Calculated properties

calcium sulfate (CaSO<sub>4</sub>) (space group Pmn2<sub>1</sub>) was studied in PBE, where its mass per unit volume equals 2.765 g/cm³, its mean NN distance equals 1.625 Å, its lattice parameter along the a axis equals 6.848 Å, its lattice parameter b equals 4.894 Å, its lattice constant c equals 4.878 Å and its ⟨d⟩ from the Ca site to its 6 NNs equals 2.426 Å. In experiments on CaSO4 (anhydrite, Cmcm), the density is 3 g/cm³.
Within r2SCAN+SOC, HfTa3Nb2N6 (space group P3m1) is found to have an electronic DOS in a window of about ±0.4 eV centered on the Fermi energy of 0.374 states/eV per atom.
YbPd<sub>2</sub>Pb<sub>2</sub> (space group I4/mmm) was studied in r2SCAN, where its volume equals 24.8 Å^3/atom.
Within HSE06@PBE, CdMgBr<sub>2</sub>I<sub>2</sub> (space group Pmm2) (+3.6% [010]/[001] shear strain) is found to have a computed E<sub>gap</sub> of 3.19 eV.